formula; symmetry; method; result
KLiSe₃; Cmc2₁, #36; r2SCAN+rVV10; formation energy -0.81 eV per atom
Bi₂HgO₄; C2/m, #12; r2SCAN+rVV10; calculated band gap 2.58 eV